Computed values

We ran binary-encounter-Bethe (BEB) theory on G0W0 levels//ωB97X-D3(BJ) on gaseous MgClBr (name: bromochloromagnesium) (remark: not checked against measurements) and found that its total EI cross section (100 eV) is 9.59 Å², its total EI cross section (200 eV) is 7.08 Å², its total EI cross section (500 eV) is 3.92 Å² and its total EI cross section (1000 eV) is 2.32 Å². When gaseous ReO3Br (name: bromotrioxorhenium) is calculated with binary-encounter-Bethe (BEB) theory on G0W0 levels//ωB97X-D3(BJ) (remark: not checked against measurements), the total EI cross section (100 eV) is 12.1 Å², the total EI cross section (200 eV) is 10.2 Å², the total EI cross section (500 eV) is 6.24 Å² and the total EI cross section (1000 eV) is 3.85 Å². When gaseous BH2(OMe) (name: methoxyborane) is calculated with binary-encounter-Bethe (BEB) theory on G0W0 levels//ωB97X-D3(BJ) (remark: not checked against measurements), the total EI cross section (100 eV) is 7.00 Å², the total EI cross section (200 eV) is 5.68 Å², the total EI cross section (500 eV) is 3.39 Å² and the total EI cross section (1000 eV) is 2.07 Å². We ran binary-encounter-Bethe (BEB) theory on G0W0 levels//ωB97X-D3(BJ) on gaseous SiMe3(OEt) (name: ethoxytrimethylsilane) (remark: not checked against measurements) and found that its total EI cross section (100 eV) is 19.9 Å², its total EI cross section (200 eV) is 15.7 Å², its total EI cross section (500 eV) is 9.14 Å² and its total EI cross section (1000 eV) is 5.52 Å². We ran binary-encounter-Bethe (BEB) theory on G0W0 levels//ωB97X-D3(BJ) on gaseous ZrEtCl3 (name: trichloro(ethyl)zirconium) (remark: not checked against measurements) and found that its total EI cross section (100 eV) is 19.7 Å², its total EI cross section (200 eV) is 15.3 Å², its total EI cross section (500 eV) is 8.80 Å² and its total EI cross section (1000 eV) is 5.29 Å². When gaseous CoF2(NH2) (name: amidodifluorocobalt) is calculated with binary-encounter-Bethe (BEB) theory on G0W0 levels//ωB97X-D3(BJ) (remark: not checked against measurements), the total EI cross section (100 eV) is 8.32 Å², the total EI cross section (200 eV) is 7.68 Å², the total EI cross section (500 eV) is 5.19 Å² and the total EI cross section (1000 eV) is 3.34 Å². When gaseous InMe(OH)2 (name: dihydroxo(methyl)indium) is calculated with binary-encounter-Bethe (BEB) theory on G0W0 levels//ωB97X-D3(BJ) (remark: not checked against measurements), the total EI cross section (100 eV) is 11.6 Å², the total EI cross section (200 eV) is 9.76 Å², the total EI cross section (500 eV) is 6.08 Å² and the total EI cross section (1000 eV) is 3.79 Å². When gaseous NiHBr (name: bromohydridonickel) is calculated with binary-encounter-Bethe (BEB) theory on G0W0 levels//ωB97X-D3(BJ) (remark: not checked against measurements), the total EI cross section (100 eV) is 7.78 Å², the total EI cross section (200 eV) is 6.45 Å², the total EI cross section (500 eV) is 4.07 Å² and the total EI cross section (1000 eV) is 2.58 Å². We ran binary-encounter-Bethe (BEB) theory on G0W0 levels//ωB97X-D3(BJ) on gaseous SeO2 (name: selenium dioxide) (remark: not checked against measurements) and found that its total EI cross section (100 eV) is 6.40 Å², its total EI cross section (200 eV) is 5.37 Å², its total EI cross section (500 eV) is 3.29 Å² and its total EI cross section (1000 eV) is 2.03 Å². We ran binary-encounter-Bethe (BEB) theory on G0W0 levels//ωB97X-D3(BJ) on gaseous Mg(OH)2 (name: dihydroxomagnesium) (remark: not checked against measurements) and found that its total EI cross section (100 eV) is 6.81 Å², its total EI cross section (200 eV) is 5.60 Å², its total EI cross section (500 eV) is 3.39 Å² and its total EI cross section (1000 eV) is 2.08 Å². When gaseous [LiCl]2 (name: lithium chloride dimer) is calculated with binary-encounter-Bethe (BEB) theory on G0W0 levels//ωB97X-D3(BJ) (remark: not checked against measurements), the total EI cross section (100 eV) is 9.91 Å², the total EI cross section (200 eV) is 7.42 Å², the total EI cross section (500 eV) is 4.17 Å² and the total EI cross section (1000 eV) is 2.48 Å². When gaseous PtCl4 (name: platinum tetrachloride) is calculated with binary-encounter-Bethe (BEB) theory on G0W0 levels//ωB97X-D3(BJ) (remark: not checked against measurements), the total EI cross section (100 eV) is 18.8 Å², the total EI cross section (200 eV) is 14.7 Å², the total EI cross section (500 eV) is 8.56 Å² and the total EI cross section (1000 eV) is 5.16 Å².